Q: What does optB88-vdW give for monoclinic SnGe2Sb6S3Te9 (space group Cm, monoclinic) (remark: doubtful: it includes the strain energy of another functional's geometry)?
A: The enthalpy of mixing ΔH_mix from the R3m end members GeSb2STe3 and SnSb2STe3 is 0.059 meV per atom.